| crystal | case | functional | remark | result |
|---|---|---|---|---|
| Co3 adsorbed on NH<sub>2</sub>-terminated α-cristobalite SiO<sub>2</sub>(101) with 4.9 groups per nm² | lowest-energy structure found, unreacted with the surface | PBEsol | the same calculation in r2SCAN+rVV10 missed its lab check; the surface is metastable, as it has a lower form | cluster binding energy per atom vs. separated adatoms on the surface (positive = bound) 0.54 eV; formation energy per atom relative to the bulk metal 2.97 eV; mean adsorption energy per atom relative to free atoms (positive = exothermic) 2.85 eV |
| In cluster with 6 atoms on Rh(111) | lowest-energy structure found, unreacted with the surface | RPBE | the same calculation in r2SCAN+rVV10 missed its lab check; a larger cell may hold a lower, longer shape; the program warned about an electronic state | cluster binding energy per atom vs. separated adatoms on the surface (positive = bound) 0.01 eV; dissociation energy for loss of one atom as an isolated adatom -0.03 eV; mean adsorption energy per atom relative to free atoms (positive = exothermic) 2.88 eV; splitting energy into 4-atom + 2-atom adsorbed clusters -0.02 eV; splitting energy into 3-atom + 3-atom adsorbed clusters 0.02 eV |
| Mn cluster with 2 atoms on θ-TaN(0001), the next N sites being fully occupied by NH | lowest-energy structure found, unreacted with the surface | PBEsol | the same calculation in r2SCAN+rVV10 missed its lab check; rests on an intact structure that is metastable against reacting with the surface; an idealized termination | cluster binding energy per atom vs. separated adatoms on the surface (positive = bound) -0.04 eV; dissociation energy for loss of one atom as an isolated adatom -0.08 eV; mean adsorption energy per atom relative to free atoms (positive = exothermic) 2.95 eV |
| antimony cluster (n = 4) on a bare GaAs(110) substrate | lowest-energy structure found, unreacted with the surface | PBEsol | the same calculation in r2SCAN+rVV10 missed its lab check | cluster binding energy per atom vs. separated adatoms on the surface (positive = bound) 0.85 eV; dissociation energy for loss of one atom as an isolated adatom 1.74 eV; mean adsorption energy per atom relative to free atoms (positive = exothermic) 3.07 eV; splitting energy into 2-atom + 2-atom adsorbed clusters 1.67 eV |
| Cu4 supported on 4H-SiC(0001) with one H bonded to every surface Si atom | lowest-energy structure found, unreacted with the surface | PBEsol | the same calculation in r2SCAN+rVV10 missed its lab check; rests on an intact structure that is metastable against reacting with the surface | cluster binding energy per atom vs. separated adatoms on the surface (positive = bound) 1.02 eV; dissociation energy for loss of one atom as an isolated adatom 1.66 eV |
| supported In_4 cluster on a single layer of MoSe<sub>2</sub> | lowest-energy structure found, unreacted with the surface | rev-vdW-DF2 | the same calculation in r2SCAN+rVV10 missed its lab check | cluster binding energy per atom vs. separated adatoms on the surface (positive = bound) 0.52 eV; dissociation energy for loss of one atom as an isolated adatom 1.14 eV; mean adsorption energy per atom relative to free atoms (positive = exothermic) 1.69 eV; splitting energy into 2-atom + 2-atom adsorbed clusters 1.46 eV |
| Mo_2/m-HfO<sub>2</sub>(-111) with 2.3 terminal OH/nm² and 2.3 bridging OH/nm² | lowest-energy structure found, unreacted with the surface | rev-vdW-DF2 | the same calculation in r2SCAN+rVV10 missed its lab check; the intact adatom is only metastable | cluster binding energy per atom vs. separated adatoms on the surface (positive = bound) 1.57 eV; dissociation energy for loss of one atom as an isolated adatom 3.14 eV |
| In_n cluster (n = 2) adsorbed on a 1T-phase HfS<sub>2</sub> monolayer | lowest-energy structure found, unreacted with the surface | HSE06+D3(BJ)//r2SCAN+rVV10 | the same calculation in r2SCAN+rVV10 missed its lab check; the program warned about an electronic state | cluster binding energy per atom vs. separated adatoms on the surface (positive = bound) -0.10 eV; dissociation energy for loss of one atom as an isolated adatom -0.20 eV; mean adsorption energy per atom relative to free atoms (positive = exothermic) 2.18 eV |
| a 3-atom Zn cluster on Ta(110) | lowest form found, unreacted with the surface | RPBE | the same calculation in r2SCAN+rVV10 missed its lab check | cluster binding energy per atom vs. separated adatoms on the surface (positive = bound) 0.00 eV; dissociation energy for loss of one atom as an isolated adatom 0.04 eV; formation energy per atom relative to the bulk metal -0.44 eV; mean adsorption energy per atom relative to free atoms (positive = exothermic) 1.19 eV |
| supported Mn_2 cluster on a single layer of MoS<sub>2</sub> | lowest-energy structure found, unreacted with the surface | PBEsol | the same calculation in r2SCAN+rVV10 missed its lab check; rests on an intact structure that is metastable against reacting with the surface | cluster binding energy per atom vs. separated adatoms on the surface (positive = bound) 0.39 eV; dissociation energy for loss of one atom as an isolated adatom 0.78 eV |
| Zn cluster with 2 atoms on Mo(110) | lowest-energy structure found, unreacted with the surface | r2SCAN+rVV10 | this method missed its lab check | cluster binding energy per atom vs. separated adatoms on the surface (positive = bound) 0.11 eV; dissociation energy for loss of one atom as an isolated adatom 0.22 eV; formation energy per atom relative to the bulk metal -0.33 eV; mean adsorption energy per atom relative to free atoms (positive = exothermic) 2.02 eV |
| a 4-atom Pd cluster on bare β-Si3N4(0001) | lowest form found, unreacted with the surface | HSE06+D3(BJ)//r2SCAN+rVV10 | the same calculation in r2SCAN+rVV10 missed its lab check; a much lower form may have been missed; the surface is metastable, as it has a lower form | cluster binding energy per atom vs. separated adatoms on the surface (positive = bound) 0.07 eV; mean adsorption energy per atom relative to free atoms (positive = exothermic) 3.83 eV; splitting energy into 2-atom + 2-atom adsorbed clusters 0.04 eV |